First-principles data

rMS-RPBEl gives Al$_{2}$TiBi$_{3}$O$_{9}$ (space group P$\bar{3}$m1) (remark: doubtful: it includes the strain energy of another functional's geometry) a formation enthalpy of -1.81 eV/atom.
SCAN+rVV10 predicts that barium platinate (space group Cmcm) has a formation enthalpy of -1.77 eV/atom.